{"compound": "cubic GaAs(111)B with a cubic AlAs(111)A overlayer, fit 3", "method": "r²SCAN+rVV10", "remark": "not checked against measurements", "valence offset (film less substrate) [eV]": -0.58, "conduction offset (film less substrate) [eV]": 0.17, "measured": "the interface of GaAs with AlAs: valence band offset = 0.44 eV (in size, photoemission), conduction band offset = 0.29 eV (AlAs's edge is the higher, 300 K)"}
{"compound": "cubic AgBr(100) with a cubic LaAlO3(110) overlayer", "method": "r²SCAN+rVV10 with HSE06 band edges", "valence offset (film less substrate) [eV]": -1.69, "conduction offset (film less substrate) [eV]": 1.23}
{"compound": "cubic TiPtGe(110) with a hexagonal Si3N4(11-20) overlayer", "method": "r²SCAN+rVV10 with HSE06 band edges", "valence offset (film less substrate) [eV]": -2.22, "conduction offset (film less substrate) [eV]": 2.07}
{"compound": "monoclinic SrGa4O7(110) with a tetragonal K2MgH4(001) overlayer", "method": "r²SCAN+rVV10 with HSE06 band edges", "valence offset (film less substrate) [eV]": 1.23, "conduction offset (film less substrate) [eV]": 1.46}
{"compound": "rhombohedral CdCN2(01-12) with an orthorhombic Ca2Si(001) overlayer", "method": "r²SCAN+rVV10 with HSE06 band edges", "valence offset (film less substrate) [eV]": 1.98, "conduction offset (film less substrate) [eV]": -0.94}
{"compound": "monoclinic ZrSe3(001) with a trigonal La2O3(01-11) overlayer", "method": "r²SCAN+rVV10 with HSE06 band edges", "valence offset (film less substrate) [eV]": -0.40, "conduction offset (film less substrate) [eV]": 3.92}
{"compound": "cubic HgF2(110) with a tetragonal InGaSb2(100) [zincblende (110)] overlayer", "method": "r²SCAN+rVV10 with HSE06 band edges", "valence offset (film less substrate) [eV]": 2.82, "conduction offset (film less substrate) [eV]": 0.45}
{"compound": "cation-ordered rock-salt Li3NbO4(100) with a t-ZrO2(001) overlayer", "method": "r²SCAN+rVV10 with HSE06 band edges", "valence offset (film less substrate) [eV]": 0.73, "conduction offset (film less substrate) [eV]": 0.94}
{"compound": "trigonal SnSe2(0001) with a cubic CsPbF3(100) overlayer", "method": "r²SCAN+rVV10 with HSE06 band edges", "valence offset (film less substrate) [eV]": 1.22}
{"compound": "orthorhombic PbCl2(001) with an antifluorite K2S(111) overlayer", "method": "r²SCAN+rVV10 with HSE06 band edges", "valence offset (film less substrate) [eV]": 1.92}
{"compound": "cubic CdSe(110) with a cubic GaSb(110) overlayer, fit 2", "method": "r²SCAN+rVV10 with HSE06 band edges", "remark": "this method missed its lab check", "valence offset (film less substrate) [eV]": 1.49, "conduction offset (film less substrate) [eV]": 0.71}
{"compound": "tetragonal InGaP2(112) [zincblende (110)] with a cubic ZnSe(110) overlayer, fit 2", "method": "HSE06", "remark": "not checked against measurements", "valence offset (film less substrate) [eV]": -0.58, "conduction offset (film less substrate) [eV]": -0.03}
{"compound": "hexagonal MoSe2(0001) with a rhombohedral CsICl2(0001) overlayer", "method": "r²SCAN+rVV10 with HSE06 band edges", "valence offset (film less substrate) [eV]": -0.93, "conduction offset (film less substrate) [eV]": 0.87}
{"compound": "rhombohedral CaGa2As2(11-20) with a triclinic Fe3Al2Si3(001) overlayer", "method": "r²SCAN+rVV10 with HSE06 band edges", "valence offset (film less substrate) [eV]": -0.78, "conduction offset (film less substrate) [eV]": -0.18}
{"compound": "rhombohedral RbLaSe2(11-20) with a hexagonal MoTe2(0001) overlayer", "method": "r²SCAN+rVV10 with HSE06 band edges", "valence offset (film less substrate) [eV]": 0.17, "conduction offset (film less substrate) [eV]": -1.50}
{"compound": "monoclinic ZnAs2(100) with a cubic C(100) overlayer", "method": "r²SCAN+rVV10 with HSE06 band edges", "valence offset (film less substrate) [eV]": -0.58, "conduction offset (film less substrate) [eV]": 3.84}